formula  space group  functional  result
BaNb4O6  P4/mmm  DFT-r2SCAN  α²F-weighted log-average phonon energy from r2SCAN 29.5 meV; λ⟨ω²⟩ (r2SCAN) 352 meV²
TaZrN  P4/nmm  DFT-r2SCAN  α²F-weighted log-average phonon energy from r2SCAN 22.9 meV; defect-free London length λL with the r2SCAN functional 46 nm; clean-limit coherence length (r2SCAN) 279 nm; superconducting gap variation over the Fermi surface (r2SCAN) 176 %; λ⟨ω²⟩ (r2SCAN) 564 meV²
Ti4SiC2  Cmcm  DFT-r2SCAN  α²F-weighted log-average phonon energy from r2SCAN 34.4 meV; λ⟨ω²⟩ (r2SCAN) 584 meV²
VW3  Fm-3m  DFT-r2SCAN  α²F-weighted log-average phonon energy from r2SCAN 21.1 meV; λ⟨ω²⟩ (r2SCAN) 109 meV²
TiTa2C3  P-3m1  DFT-r2SCAN  α²F-weighted log-average phonon energy from r2SCAN 27.7 meV; defect-free London length λL with the r2SCAN functional 37 nm; clean-limit coherence length (r2SCAN) 105 nm; superconducting gap variation over the Fermi surface (r2SCAN) 31 %; λ⟨ω²⟩ (r2SCAN) 1274 meV²